[PET-OMat-S (machine-learned potential)] rhombohedral CdAl4As4Te in R3m: C44 = 25.15 GPa, Poisson's ratio νH in the Hill approximation = 0.277, longitudinal sound velocity vl (polycrystalline) = 4.890 km s⁻¹, transverse wave speed cT in a polycrystalline solid = 2.717 km s⁻¹, Debye temperature from elastic constants = 305.7 K
[PET-OMAD-S (machine-learned potential)] tetragonal AlPSe4 in I-4: C44 = 22.64 GPa, Poisson's ratio νH in the Hill approximation = 0.240, longitudinal sound velocity vl (polycrystalline) = 2.949 km s⁻¹, transverse wave speed cT in a polycrystalline solid = 1.724 km s⁻¹, Debye temperature from elastic constants = 193.8 K
[PET-OMat-S (machine-learned potential)] Rb2RuClBr5 in I4mm: C44 = 6.64 GPa, Poisson's ratio νH in the Hill approximation = 0.272, longitudinal sound velocity vl (polycrystalline) = 2.053 km s⁻¹, transverse wave speed cT in a polycrystalline solid = 1.149 km s⁻¹, Debye temperature from elastic constants = 118.2 K
[DFT-HSE06] TiNiCuAl in F-43m: C44 = 108.1 GPa, Poisson's ratio νH in the Hill approximation = 0.306, longitudinal sound velocity vl (polycrystalline) = 6.362 km s⁻¹, transverse wave speed cT in a polycrystalline solid = 3.366 km s⁻¹, Debye temperature from elastic constants = 477.0 K
[DFT-r2SCAN] cubic TiPdPb in F-43m: C44 = 48.05 GPa, Poisson's ratio νH in the Hill approximation = 0.346, longitudinal sound velocity vl (polycrystalline) = 4.226 km s⁻¹, transverse wave speed cT in a polycrystalline solid = 2.050 km s⁻¹, Debye temperature from elastic constants = 250.2 K
[SevenNet-0 (machine-learned potential)] tetragonal TiCoIrSn in I-4m2 (remark: doubtful: it relaxed to a cell whose proportions differ from the given one's by over 8%): C44 = 34.01 GPa, Poisson's ratio νH in the Hill approximation = 0.450, longitudinal sound velocity vl (polycrystalline) = 4.227 km s⁻¹, transverse wave speed cT in a polycrystalline solid = 1.280 km s⁻¹, Debye temperature from elastic constants = 174.8 K
[PET-OMAD-S (machine-learned potential)] hexagonal TaMo2AlB8 in P6/mmm: C44 = 87.24 GPa, Poisson's ratio νH in the Hill approximation = 0.236, longitudinal sound velocity vl (polycrystalline) = 7.448 km s⁻¹, transverse wave speed cT in a polycrystalline solid = 4.378 km s⁻¹, Debye temperature from elastic constants = 702.9 K
[DFT-PBEsol] tetragonal VGa2F4 in I4/mmm: C44 = 14.98 GPa, maximum atom-resolved spin moment = 1.622 μB, Poisson's ratio νH in the Hill approximation = 0.282, longitudinal sound velocity vl (polycrystalline) = 5.282 km s⁻¹, transverse wave speed cT in a polycrystalline solid = 2.912 km s⁻¹, Debye temperature from elastic constants = 376.1 K
[Stillinger-Weber (force field)] trigonal Cd2Hg2SeTe3 in P3m1: C44 = 16.21 GPa, Poisson's ratio νH in the Hill approximation = 0.321, longitudinal sound velocity vl (polycrystalline) = 3.135 km s⁻¹, transverse wave speed cT in a polycrystalline solid = 1.609 km s⁻¹, Debye temperature from elastic constants = 168.3 K
[MACE-MPA-0 (machine-learned potential)] tetragonal Cs2TaOF5 in I4mm: C44 = 4.21 GPa, Poisson's ratio νH in the Hill approximation = 0.377, longitudinal sound velocity vl (polycrystalline) = 1.913 km s⁻¹, transverse wave speed cT in a polycrystalline solid = 0.850 km s⁻¹, Debye temperature from elastic constants = 99.85 K
[PET-OMat-S (machine-learned potential)] Ta2WNb2C5 in P3m1: C44 = 90.51 GPa, Poisson's ratio νH in the Hill approximation = 0.301, longitudinal sound velocity vl (polycrystalline) = 6.398 km s⁻¹, transverse wave speed cT in a polycrystalline solid = 3.416 km s⁻¹, Debye temperature from elastic constants = 504.2 K
[PET-OMAD-S (machine-learned potential)] tetragonal TiIn in P4/mmm: C44 = 83.55 GPa, Poisson's ratio νH in the Hill approximation = 0.271, longitudinal sound velocity vl (polycrystalline) = 4.789 km s⁻¹, transverse wave speed cT in a polycrystalline solid = 2.684 km s⁻¹, Debye temperature from elastic constants = 336.6 K
[MACE-MPA-0 (machine-learned potential)] tetragonal Hf2Au3 in P4/nmm: C44 = 63.87 GPa, Poisson's ratio νH in the Hill approximation = 0.387
[PET-OMAD-S (machine-learned potential)] BaCaPdGa in R3m: C44 = 3.86 GPa, Poisson's ratio νH in the Hill approximation = 0.396, longitudinal sound velocity vl (polycrystalline) = 2.817 km s⁻¹, transverse wave speed cT in a polycrystalline solid = 1.170 km s⁻¹, Debye temperature from elastic constants = 124.2 K
[PET-OMat-S (machine-learned potential)] In4GaAl3P8 in P-4m2: C44 = 49.08 GPa, Poisson's ratio νH in the Hill approximation = 0.273, calculated Vickers hardness (empirical relation) = 5.670 GPa, longitudinal sound velocity vl (polycrystalline) = 5.628 km s⁻¹, transverse wave speed cT in a polycrystalline solid = 3.146 km s⁻¹, Debye temperature from elastic constants = 364.2 K
[SevenNet-0 (machine-learned potential)] Ta5TiCN5 in P3m1: C44 = 102.6 GPa, Poisson's ratio νH in the Hill approximation = 0.309, longitudinal sound velocity vl (polycrystalline) = 6.069 km s⁻¹, transverse wave speed cT in a polycrystalline solid = 3.188 km s⁻¹, Debye temperature from elastic constants = 478.2 K
[SevenNet-0 (machine-learned potential)] rhombohedral Ga5AlP2As4 in R3: C44 = 27.42 GPa, Poisson's ratio νH in the Hill approximation = 0.303, calculated Vickers hardness (empirical relation) = 4.575 GPa, longitudinal sound velocity vl (polycrystalline) = 4.885 km s⁻¹, transverse wave speed cT in a polycrystalline solid = 2.597 km s⁻¹, Debye temperature from elastic constants = 305.1 K
[PET-OMat-S (machine-learned potential)] trigonal Au2PdInSb in P3m1: C44 = 34.46 GPa, Poisson's ratio νH in the Hill approximation = 0.437, longitudinal sound velocity vl (polycrystalline) = 2.906 km s⁻¹, transverse wave speed cT in a polycrystalline solid = 0.975 km s⁻¹, Debye temperature from elastic constants = 117.1 K
[SevenNet-0 (machine-learned potential)] tetragonal YRu2Zn2C in P4/mmm: C44 = 25.15 GPa, Poisson's ratio νH in the Hill approximation = 0.362, longitudinal sound velocity vl (polycrystalline) = 5.106 km s⁻¹, transverse wave speed cT in a polycrystalline solid = 2.373 km s⁻¹, Debye temperature from elastic constants = 321.1 K
[MACE-MPA-0+D3(BJ) (machine-learned potential)] tetragonal Zn4Se3Te in I-42m: C44 = 35.49 GPa, Poisson's ratio νH in the Hill approximation = 0.323, longitudinal sound velocity vl (polycrystalline) = 4.152 km s⁻¹, transverse wave speed cT in a polycrystalline solid = 2.123 km s⁻¹, Debye temperature from elastic constants = 244.9 K
[SevenNet-l3i5 (machine-learned potential)] hexagonal LuAuO2 in P63/mmc: C44 = 11.52 GPa, Poisson's ratio νH in the Hill approximation = 0.392
[DFT-PBEsol] trigonal V3TiC2Ge2 in P3m1: C44 = 158.7 GPa, Poisson's ratio νH in the Hill approximation = 0.267, longitudinal sound velocity vl (polycrystalline) = 7.198 km s⁻¹, transverse wave speed cT in a polycrystalline solid = 4.058 km s⁻¹, Debye temperature from elastic constants = 589.3 K
[MACE-MPA-0 (machine-learned potential)] rhombohedral Sc2SeO in R-3m: C44 = 67.54 GPa, Poisson's ratio νH in the Hill approximation = 0.253, longitudinal sound velocity vl (polycrystalline) = 5.715 km s⁻¹, transverse wave speed cT in a polycrystalline solid = 3.285 km s⁻¹, Debye temperature from elastic constants = 436.6 K
[PET-OMat-S (machine-learned potential)] hexagonal CoCu2 in P-62m: C44 = 14.53 GPa, Poisson's ratio νH in the Hill approximation = 0.379